Simulation summary

CCCCC adsorbed on Mo(321)
functional: rev-vdW-DF2
shortest C–Mo bond length between adsorbate and surface: 2.15 Å
longest carbon-carbon bond length in the adsorbate: 1.50 Å